Computed values

Compound  Symmetry  Case  Functional  Remark  Result
RuAl  Pm-3m  free-standing 0.84 nm thick (110) film, 4 atomic layers, 300 K, current along [1-10]  PBEsol on rescaled r2SCAN geometries  not checked against measurements; functionals differ widely on its moments  ballistic conductance per unit width 9.08 G₀/nm; area-normalized ballistic conductance 0.836 ×10¹⁵ S/m²; bulk-normalized ballistic conductance per area 0.610; bulk-normalized conductivity (CRTA, same τ as bulk) 0.489
gaseous SnMe(NH2)3⁻  -  doublet, anion of: triamido(methyl)tin  ωB97X-D3(BJ)  the ion is at best metastable  interatomic distance d(Sn-C) 2.180 Å; minimum center–ligand bond length r(Sn–N) 2.087 Å; longest centre–ligand distance r_max(Sn–N) 2.184 Å; smallest C–Sn–N bond angle 99 degrees; max. bond angle C-Sn-N 106 degrees; smallest N–Sn–N valence angle 88 degrees
cubic zinc-blende AlN with 33.3% of the cations substituted by Y  -  cell and ions relaxed to zero stress, single Al₃₂Y₁₆N₄₈ SQS cell  r2SCAN+rVV10  -  effective coordination number of Al 4.0; average bond length of Al 1.922 Å; effective coordination number of Y 4.0; average bond length of Y 2.227 Å; effective coordination number of N 3.4; average bond length of N 1.967 Å
elementary step SiClI₂* → SiI₂* + Cl* on the Ru/Si-terminated (110) surface of RuSi in the CsCl structure type  -  -  r2SCAN+rVV10//rev-vdW-DF2  the same calculation in rev-vdW-DF2 missed its lab check; the saddle is mainly another motion than the bond's breaking  activation energy from the adsorbed reactant 1.13 eV
bcc Mo(110) / Lu-terminated CrB-type LuSi(010) junction  -  stack given from the bottom upwards, 9:4 matched surface cells, coherency strain up to 1.5%, azimuthal misorientation 19° between successive crystals' close-packed rows  PBEsol + Landauer transport  the same calculation in r2SCAN missed its lab check on sharp joins of pure metals; an idealized interface  AR 3.94 fΩ m²; R̄ (incident from bottom Mo) 86.0 %; mean interface reflection probability for electrons from the upper LuSi 47.6 %; G/A (Landauer) 0.1696 ×10¹⁵ S/m²
monoclinic ZrO2  P21/c  Os on Zr's site, net spin 1 μB at charge -3 and 0 μB at charge -4, in a metastable form at charge -3  HISS  one charge is never the lowest (negative U); such barriers missed their lab check, and real ones can be far lower  classical barrier for electron capture at charge state -3 (configuration-coordinate diagram) 0.01 eV; electron capture barrier from Marcus theory (initial charge state -3) 0.01 eV
AlSc  Pm3̄m  interstitial chlorine  PBEsol  not checked against measurements  ΔEf relative to the most stable Cl site (Sc-rich limit set by E_f = 0 for a native defect) 1.47 eV; ΔEf relative to the most stable Cl site (Al-rich limit set by E_f = 0 for a native defect) 0.54 eV; formation energy above that of the most favorable Cl site, for chemical potentials at the middle of their allowed range 0.99 eV
anatase (TiO₂)  -  copper on the titanium site, charge +1, spin 2, about Cs symmetry, nucleus: O with 1 Cu at 2.04 Å and 2 Ti at 2.08 to 2.15 Å, 2.04 Å from the atom with the most spin  HSE06  a lower, rearranged state exists  smallest-magnitude principal value of the ¹⁷O hyperfine tensor 1.06 MHz; ¹⁷O HFC principal value Aii (second largest in magnitude) 17.1 MHz; principal component of A(¹⁷O) with the largest absolute value -81.6 MHz; core correction A1c to the ¹⁷O Fermi-contact hyperfine coupling 32.8 MHz
corundum (Al₂O₃)  -  gold on the aluminum site, net charge +2 e  PBEsol (partly with r2SCAN force constants) + T-matrix  not checked against measurements; the defect's scattering is probably a little low; a weak resonance can come from the cell's size  phonon-scattering resonance frequency f_res 4.0 THz
Ti(CH3NCH2)(N(CH3)2) adsorbed on Al-terminated γ-TiAl(110)  -  -  rev-vdW-DF2  -  net QTAIM charge on the adsorbate -1.08 e; ΔΦ_ads at an area of 1.37 nm² per adsorbate -0.79 eV; wavenumber of the stiffest harmonic adsorbate mode 2985 cm^-1
zinc-blende SiC  -  pair made of a vacancy on the carbon sublattice and oxygen on the carbon site, 3C polytype, charge +1, spin 1/2, about Cs symmetry, nucleus: Si with 4 C at 1.88 to 1.89 Å, 3.05 Å from the atom with the most spin, mean of 2 alike  r2SCAN on HSE06 geometries  the isotropic part lacks core polarization  isotropic HFCC of ²⁹Si -17.8 MHz; anisotropic part b of the silicon-29 hyperfine interaction (where A∥ = a + 2b) -2.46 MHz
clean Ir(111) surface  -  C atom (bonded to 2 F and C, and to Ir of the surface; one of 2 alike) of intact adsorbed hexafluorobutadiene, surface coverage 0.98 nm⁻²  r2SCAN+rVV10  -  shortest C–F bond 1.35 Å; longest C–F bond length 1.39 Å; interatomic distance between bonded C atoms 1.53 Å; distance from adsorbate C to the bonded surface Ir atom 2.07 Å; z − z(top heavy atom of the adsorbate-free surface) 2.0 Å
bare TiN(100)  -  HfCl4 adsorbed on a full inhibitor layer of aniline (bound by aniline → C6H6N* + ½ H2; 4.5 per nm²), 1.78 nm² cell  rev-vdW-DF2//r2SCAN+rVV10  not checked against measurements  energy of molecular adsorption, with negative values meaning bound -0.25 eV
a shorted capacitor of polar (Pca21) HfO2 (001) between RhAl(110) electrodes  -  8 cation planes thick, CsCl-type RhAl strained to fit the film, abrupt single-domain model, polarization counted from cubic fluorite, at the interface that the polarization points away from  r2SCAN+rVV10  not checked against measurements  out-of-plane separation Δz between the film's outermost cations and the electrode's terminating plane 2.78 Å; first-layer buckling of the electrode 0.31 Å; σ_Bader (electrode half next to the interface) 4.20 e/nm²; average Bader charge of the film's outermost O atoms -1.44 e; largest outward offset of the film's O from its terminal cation layer 1.71 Å
one chlorine atom introduced into the amorphous Ti₄₂Si₈N₅₀ structure  -  in one cell, at the highest saddle of the easiest endless path, with nearby atoms Si 2.16, Ti 2.23, Si 2.37, Ti 2.43, Ti 2.54 Å away, without zero-point energy  PBEsol on rescaled r2SCAN geometries  not checked against measurements; a site's energy may be too low, if the glass itself settled; a most stable site has a host atom moved to another place, and a lower one may have been missed; for H in metallic glasses such barriers are mostly above the measured ones; a learned potential made the glass  Ea,diff 3.90 eV
free-standing (011) slab of polar orthorhombic (Pca21) Hf₀.₅Zr₀.₅O₂ with 8 cation layers  -  polar axis c, Hf and Zr in alternate planes, at +1.5% biaxial strain, bare, faces named by its polarization as cut  r2SCAN+rVV10  not checked against measurements; the film left that phase as it relaxed, and what it became depends on the search  (E_slab − N·E_bulk)/(2A), with E_bulk at the same strain as the slab 1.692 J m⁻²; energy relative to the unstrained bulk monoclinic (P21/c) phase 565.6 meV per cation; E_vac(P+ face) − E_vac(P− face) 0.01 eV
gas-phase reaction SeH(NiPr2) → Se + HNiPr2  -  -  PBE0-D3(BJ)  -  imaginary frequency of the transition state (absolute value) 1477 cm^-1; RTS(Se-H) for bond breaking 1.567 Å; RTS(Se-N) for bond breaking 2.005 Å; internuclear distance of the partially formed N-H bond in the activated complex 1.445 Å
AlN  P63mc  inversion domain boundary of the type IDB* on (10-10), with 10×10²⁰ free electrons per cm³  HSE06 on r2SCAN geometries  not checked against measurements; the cell has little or no gap  planar fault energy 235 mJ/m²
multilayer WS₂ (N = 4 layers) in AbA/BcB/CaC/AbA registry  -  stacking written from the bottom layer up, anion sites capitalized, field-effect doping with two symmetric gates, 300 K electronic temperature, no relaxation upon doping  rev-vdW-DF2  not checked against measurements  fraction of free carriers localised on layer 3 from the bottom at a hole concentration of 1×10¹³ cm⁻² 0.45; fraction of free carriers localised on layer 4 from the bottom at a hole concentration of 1×10¹³ cm⁻² 0.20; fraction of free carriers localised on layer 1 from the bottom at a hole concentration of 0.3×10¹³ cm⁻² 0.05; fraction of free carriers localised on layer 2 from the bottom at a hole concentration of 0.3×10¹³ cm⁻² 0.28; fraction of free carriers localised on layer 3 from the bottom at a hole concentration of 0.3×10¹³ cm⁻² 0.48; fraction of free carriers localised on layer 4 from the bottom at a hole concentration of 0.3×10¹³ cm⁻² 0.20
short-circuited Pt(110)/Hf₀.₅Zr₀.₅O₂(001)/Pt(110) capacitor with a polar Pca2_1 film  -  8 cation planes thick, ordered alloy, fcc Pt strained to fit the film, abrupt single-domain model, polarization counted from cubic fluorite, polarized from bottom to top, with one O vacancy in the outermost layer at the bottom interface, one per 79 Å², neutral cell  LDA on r2SCAN+rVV10 geometries  not checked against measurements; the electrode is strained by up to 5.7%; an electrode reconstructed  uncorrected vacancy formation energy referenced to O₂ at 0 K 2.95 eV
clean Mo(110) surface  -  surface Mo atom (bonded to 10 Mo, and to C and O of the adsorbate; 0.1 Å above the adsorbate-free surface's top heavy atom) beside intact adsorbed acetic acid, surface coverage 0.89 nm⁻²  r2SCAN on r2SCAN+rVV10 geometries  -  initial-state Bader charge of Mo (no core hole) 0.29 e; final-state partial charge on Mo from Bader analysis, including the charge of the core hole -0.17 e
Lu4Ni13C4  Cmmm  r2SCAN structure, axes c < a < b  PBEsol + Boltzmann transport with a constant mean free path  the same calculation in r2SCAN missed its lab check  Hall carrier concentration nH at 295 K (from the magnitude of the mean RH) 7.12 ×10²² cm⁻³; ratio of Hall mobility to mean free path (in nm) at 295 K 0.357 cm2/V·s
oxygen vacancy in 3:2:1 amorphous In-Ga-Zn oxide (In:Ga:Zn cation ratio)  -  N = 174 atoms, sample 8  HISS + transition-state theory with r2SCAN prefactors  a learned potential made the glass; not checked against measurements  Ea from an Arrhenius fit of the defect diffusivity over 100–400 °C, charge state +2 1.53 eV; log D0 (base 10, D0 in cm²/s) from the Arrhenius relation D = D0 exp(-Ea/kT), q = +2, 100 to 400 °C -1.7
non-polar orthorhombic (Pbcn) HfO2 with Sn on 3.12% of the cation sites and uncompensated vacancies on 3.12% of the O sites  -  stress-free, one quasi-random Hf31SnO62 cell  r2SCAN+rVV10  -  cell volume per cation 36.31 Å3
two-atom system of uncharged Rh and In in free space  -  lowest-lying electronic state obtained  scalar-relativistic r2SCAN  -  ΔE from the lowest to the next-lowest electronic configuration found at R = 1.8 Å 0.60 eV; ΔE from the lowest to the next-lowest electronic configuration found at R = 2 Å 0.13 eV; ΔE from the lowest to the next-lowest electronic configuration found at R = 2.2 Å 0.08 eV
bare Ru(0001)  -  reaction RuO4 → RuO3* + O* at a full inhibitor layer of isopropanol (bound by iPrOH → C3H7O* + ½ H2; 3.8 per nm²), 1.57 nm² cell  r2SCAN+rVV10  not checked against measurements; the inhibitors move aside, over an unknown barrier  reaction energy to the adsorbed products, relative to the separated reactants -5.62 eV
gas-phase dissociation VCl3(NMe2) → VCl3 + NMe2  -  -  ωB97M-V//ωB97X-D3(BJ)  not checked against measurements  energy required to break the bond at T = 0 K 2.54 eV
gaseous Ir(CO)3  -  name: tricarbonyliridium  ωB97M-V//ωB97X-D3(BJ)  -  ΔE_relax (cation, neutral geometry → cation geometry) -0.39 eV; ΔE_relax (anion, neutral geometry → anion geometry) -0.64 eV
SiI3CH3 adsorbed on Si-terminated tetragonal WSi2(112)  -  -  detailed balance with unit sticking on rev-vdW-DF2  this method missed its lab check on binding energies  desorption rate constant at 200 °C, log10(k/s⁻¹) 9.7; desorption rate constant at 300 °C, log10(k/s⁻¹) 10.9; desorption rate constant at 400 °C, log10(k/s⁻¹) 11.8
3-layer stack of GaS in AbbA BccB CbbC stacking  -  anion positions in capital letters, lowest atomic plane first  rev-vdW-DF2 with spin-orbit coupling  not checked against measurements  theoretical bandgap energy 1.85 eV
clean Cu(111) surface  -  C atom (bonded to H and 2 C, and to Cu of the surface; one of 4 alike) of intact adsorbed CpH, surface coverage 1.14 nm⁻²  RPBE ΔSCF on r2SCAN+rVV10 geometries  not checked against measurements  core-level C 1s binding-energy shift (relative to C bonded to H and 2 C in gaseous CpH, 1.35 and 1.49 Å from its heavy neighbours, after adding the adsorbate-free surface's work function) -1.32 eV
adatom of Se on the Se face on free-standing monolayer MoSSe (Janus 2H)  -  -  r2SCAN+rVV10  such values missed their lab check  (0/-) acceptor level above the valence band 1.97 eV; (0/-) acceptor level below the conduction band -0.30 eV; vacuum-referenced (0/-1) charge transition level -3.91 eV